First-principles data

According to WC, ZrHfN₂ (space group R3̄m) has a theoretical band gap of 0.00 eV.